Computed values

Calculations on Cr(110) on Ga-ended Ti2GaC(0001) (211 MAX structure) with r2SCAN+rVV10 yield a work of separation W$_{sep}$ of 3.50 J/m2, a work of adhesion (limited to the metal's work of cohesion) of 3.50 J/m2 and a film–substrate separation of 2.11 Å.

Calculations on Pm-3m NbRh3(100) on Pmmn TaNi3(010) with r2SCAN+rVV10 yield a work of separation W$_{sep}$ of 4.90 J/m2, a smallest cross-interface atomic separation of 2.30 Å and a contact potential V$_{c}$ of 0.12 eV.

Calculations on Fm-3m Co(110) on R-3m RbSmO2(10-14) with r2SCAN+rVV10 (remark: this method failed a lab check: work of separation) yield a work of separation W$_{sep}$ of 1.63 J/m2.

With r2SCAN+rVV10, we obtain for Pm-3m RbGeI3(110) on Immm RbO(001) a work of separation W$_{sep}$ of 0.33 J/m2, a smallest cross-interface atomic separation of 3.74 Å and an interfacial dipole energy of 2.96 eV.

With r2SCAN+rVV10, we obtain for P42/mnm SnO2(100) on Cmc21 ZrGeTe4(010) a work of separation W$_{sep}$ of 0.25 J/m2, a smallest cross-interface atomic separation of 2.69 Å and an interfacial dipole energy of 1.21 eV.

Calculations on Pnma YScO3(110) on P63mc GaN(10-10) with r2SCAN+rVV10 yield a work of separation W$_{sep}$ of 2.00 J/m2, a smallest cross-interface atomic separation of 1.89 Å and an interfacial dipole energy of -0.31 eV.

Calculations on tetragonal CuBSe$_{2}$(110) with a chalcopyrite CuInTe$_{2}$(110) overlayer with r2SCAN+rVV10 yield a work of separation W$_{sep}$ of 0.25 J/m2, a smallest cross-interface atomic separation of 3.03 Å and an interfacial dipole energy of 0.34 eV.

Calculations on cubic AgSbF$_{6}$(100) with a cubic NiMnSb(100) overlayer with r2SCAN+rVV10 (remark: this method failed a lab check: work of separation) yield a work of separation W$_{sep}$ of 1.21 J/m2.

Calculations on Pnma Ni3B(010) on I4/mmm MoSi2(110) with r2SCAN+rVV10 yield a work of separation W$_{sep}$ of 4.91 J/m2, a smallest cross-interface atomic separation of 2.18 Å and a contact potential V$_{c}$ of 0.68 eV.

Calculations on the TaPtTe$_{5}$ bilayer with r2SCAN+rVV10 (remark: this method failed a lab check: work of separation) yield an ideal work of separation of 0.317 J/m2.

With r2SCAN+rVV10, we obtain for cubic AlP(110) with a cubic AlAs(110) overlayer an ideal work of separation of 2.16 J/m2, a min. cross-interface atomic distance of 2.36 Å and a dipole at the interface of 0.02 eV.

Calculations on trigonal Ni$_{2}$In$_{3}$(01$\bar{1}$1) with a cubic NdSe(100) overlayer with r2SCAN+rVV10 yield a work of separation W$_{sep}$ of 1.35 J/m2, a smallest cross-interface atomic separation of 2.67 Å and a contact potential V$_{c}$ of -1.58 eV.

Calculations on the pseudobrookite-type Ta$_{3}$N$_{5}$(110)/Co(0001) interface with r2SCAN+rVV10 (remark: this method failed its lab check) yield a work of separation W$_{sep}$ of 2.10 J/m2, a work of adhesion (limited to the metal's work of cohesion) of 2.10 J/m2 and a contact angle (CA) of 100 °.

With r2SCAN+rVV10, we obtain for TiSi2-type RuAl$_{2}$(001) with a cubic GaAs(111)B overlayer a work of separation W$_{sep}$ of 1.88 J/m2, a smallest cross-interface atomic separation of 2.54 Å and an interfacial dipole energy of 0.75 eV.

Calculations on the rock salt-type NbN(001)/Ru(0001) interface with r2SCAN+rVV10 yield a work of separation W$_{sep}$ of 3.44 J/m2, a work of adhesion (limited to the metal's work of cohesion) of 3.44 J/m2, a contact angle (CA) of 87 ° and a film–substrate separation of 2.17 Å.

With r2SCAN+rVV10, we obtain for tetragonal V$_{5}$Si$_{3}$(101) with a tetragonal Sn(101) overlayer a work of separation W$_{sep}$ of 2.71 J/m2, a smallest cross-interface atomic separation of 2.70 Å and a contact potential V$_{c}$ of 0.21 eV.